HfZr2TiSi4 (space group Pmm2, #25), pressurized to 12 GPa by SCAN => calculated band gap 0.0 eV
In3Al2As5 (space group Imm2, #44), cell parameters taken from In3Al2P5 by HSEsol => calculated band gap 1.8 eV
InGa3SeS3 (space group P3m1, #156), [0001] axis strained uniaxially by -3% by rSCAN => calculated band gap 1.3 eV
CaSrNF (space group R3m), +0.5% biaxial strain in the (0001) plane by HSE06@PBE => calculated band gap 2.9 eV
Ni3Sn2Bi2 (space group Cm), -1% uniaxial strain along [100] by PBE => calculated band gap 0.0 eV
cubic SrZrO3 (space group Pm-3m) by HSEsol => calculated band gap 4.8 eV
wurtzite SiC by HSEsol => calculated band gap 3.1 eV [experiment: band gap 3.3 eV (2H)]
WMoO6 (space group P21/m, #11) by LDA => calculated band gap 0.8 eV
Pb2ZrTiO6 (space group P4/mmm, #123), pressurized to 12 GPa by r2SCAN => calculated band gap 2.0 eV
perovskite KNiF3 (space group Pm-3m, #221), biaxially strained by +1.6% in the (001) plane by PBEsol (remark: doubtful) => calculated band gap 0.0 eV [experiment: unstrained KNiF3 (cubic perovskite, Pm-3m): band gap 6.2 eV (approximate value)]
zinc-blende CdTe (space group F-43m), +0.8% uniaxial strain along [001] by HSE06 => calculated band gap 1.4 eV [experiment: unstrained CdTe (sphalerite, F-43m): band gap 1.5 eV (at Γ)]
Zn5C2Te (space group P-62m, #189) by BLYP+D3 => calculated band gap 0.2 eV
Mg5Cd2O7 (space group C2/m, #12) by optB86b-vdW => calculated band gap 1.7 eV
InGa2AlO6 (space group Cm, #8) by PBE => calculated band gap 2.2 eV
CuPt-type InGaP2 by PBE+D3 => calculated band gap 0.7 eV [experiment: band gap 1.85 eV (CuPt-ordered, 298 K, ordered alloy, smallest gap observed)]
BiSbTe3 (space group R3m) by PBE+D3(BJ) (remark: doubtful: the gap is so narrow that the bands may be crossed or inverted) => calculated band gap 0.1 eV
ScTaO4 (space group P-4m2, #115), pressurized to 4 GPa by PBEsol => calculated band gap 2.5 eV
Cd2Cl3Br (space group P-6m2) by PBEsol+D3(BJ) => calculated band gap 0.8 eV
AgI (space group P63mc, #186), P63mc starting geometry by HSE06@PBE => calculated band gap 2.4 eV [experiment: AgI (phase not stated): band gap 2.8 eV (direct)]
PbSrTi2O6 (space group P4mm) by PBEsol => calculated band gap 1.8 eV [experiment: Pb0.5Sr0.5TiO3 (alloy): optical gap 3.55 eV (film)]
HgZn3S3Se (space group P3m1, #156) by RPBE => calculated band gap 1.0 eV
2H delafossite CuInO2, biaxially strained by +3.6% in the (0001) plane by HSE06 => calculated band gap 1.4 eV
YGa2AlN4 (space group Pm) by PBE0@PBE => calculated band gap 3.6 eV
V2O5, sheet, +2.4% uniaxial strain along a shortest lattice vector by PBE => calculated band gap 2.0 eV